CCSD(T)//ωB97X-D3(BJ) predicts that the gas-phase dissociative ionization e⁻ + Si(NMe2)(OEt) → Si(OEt)⁺ + NMe2 + 2 e⁻ (remark: not checked against measurements) has a thermochemical onset at 0 K of 10.10 eV.

PBE0-D3(BJ)//ωB97X-D3(BJ) predicts that the electron-attachment-induced fragmentation of vapor-phase ZnH(NiPr$_{2}$) into Zn(NiPr$_{2}$)⁻ and neutral H (remark: not checked against measurements) has a thermochemical onset at 0 K of 2.15 eV.

B2GP-PLYP-D3(BJ)//ωB97X-D3(BJ) predicts that the gas-phase dissociative electron attachment e⁻ + TiCp2Me2 → TiCp2Me⁻ + CH3 (remark: not checked against measurements) has a thermochemical onset at 0 K of 1.77 eV.

CCSD(T)//ωB97X-D3(BJ) gives the gas-phase dissociative electron attachment e⁻ + AlH(NMe2) → AlH + NMe2⁻ (remark: not checked against measurements) a thermochemical onset at 0 K of 2.00 eV.

PBE0-D3(BJ)//ωB97X-D3(BJ) predicts that the gas-phase ion-pair formation e⁻ + TeMe(SiH3) → TeMe⁻ + SiH3⁺ + e⁻ (remark: not checked against measurements) has a thermochemical onset at 0 K of 9.20 eV.

ωB97M-V//ωB97X-D3(BJ) gives the gas-phase dissociative electron attachment e⁻ + SiMe3(dmae) → SiMe3 + dmae⁻ (dmae: 2-dimethylaminoethoxo) (remark: not checked against measurements) a thermochemical onset at 0 K of 3.37 eV.

PBE0-D3(BJ)//ωB97X-D3(BJ) predicts that the gas-phase dissociative electron attachment e⁻ + SnF4(NHMe2) → SnF4⁻ + HNMe2 (remark: not checked against measurements) has a thermochemical onset at 0 K of -1.08 eV.

PBE0-D3(BJ)//ωB97X-D3(BJ) gives the gas-phase dissociative electron attachment e⁻ + Ir(acac)(chd) → Ir(acac)⁻ + chd (acac: acetylacetonato, chd: 1,3-cyclohexadiene) (remark: not checked against measurements; a ground state's spin is unsure) a thermochemical onset at 0 K of 3.70 eV.

ωB97M-V//ωB97X-D3(BJ) predicts that the gas-phase ion-pair formation e⁻ + HfCpH → HfCp⁺ + H⁻ + e⁻ (remark: not checked against measurements; a ground state's spin is unsure; spin-contaminated; a structure keeps a stray imaginary mode) has a thermochemical onset at 0 K of 8.31 eV.

PBE0-D3(BJ)//ωB97X-D3(BJ) gives the dipolar dissociation (DD) channel e⁻ + NbCl$_{5}$(PH$_{3}$) → Cl⁻ + [NbCl$_{4}$(PH$_{3}$)]⁺ + e⁻ (gas phase) (remark: not checked against measurements) a thermochemical onset at 0 K of 6.79 eV.

r2SCAN-D4//ωB97X-D3(BJ) predicts that the gas-phase dissociative ionization e⁻ + triaz → (CH3)2CHNN + NiPr⁺ (rearranged) + 2 e⁻ (parent molecule: the neutral radical of the 1,3-diisopropyltriazenido ligand) (remark: not checked against measurements) has a thermochemical onset at 0 K of 8.14 eV.

B2GP-PLYP-D3(BJ)//ωB97X-D3(BJ) gives the gas-phase dissociative electron attachment e⁻ + AlH(NHMe) → AlH + NHMe⁻ (remark: not checked against measurements) a thermochemical onset at 0 K of 2.45 eV.

B2GP-PLYP-D3(BJ)//ωB97X-D3(BJ) predicts that the gas-phase dissociative ionization e⁻ + AlCl(OMe) → Al(OMe) + Cl⁺ + 2 e⁻ (remark: not checked against measurements) has a thermochemical onset at 0 K of 15.86 eV.

PBE0-D3(BJ)//ωB97X-D3(BJ) predicts that the dipolar dissociation (DD) channel e⁻ + SnCl$_{2}$(CO) → Cl⁻ + [SnCl(CO)]⁺ + e⁻ (gas phase) (remark: not checked against measurements) has a thermochemical onset at 0 K of 7.26 eV.

ωB97M-V//ωB97X-D3(BJ) gives the electron-attachment-induced fragmentation of vapor-phase InH$_{2}$Br into InHBr⁻ and neutral H (remark: not checked against measurements) a thermochemical onset at 0 K of 0.69 eV.

r2SCAN-D4//ωB97X-D3(BJ) predicts that the gas-phase dissociative ionization e⁻ + MoFCl2 → MoFCl⁺ + Cl + 2 e⁻ (remark: not checked against measurements) has a thermochemical onset at 0 K of 12.77 eV.